Calculated properties

[r2SCAN] BeHgZn3Te5 in Imm2: cell volume per atom = 28.6 A^3/atom
[PBEsol] Zr2C in P-3m1: cell volume per atom = 16.9 A^3/atom
[GAM] AlIn in Pmma: cell volume per atom = 20.4 A^3/atom
[PBEsol] Rb2SnPo2 in Ibam: cell volume per atom = 47.0 A^3/atom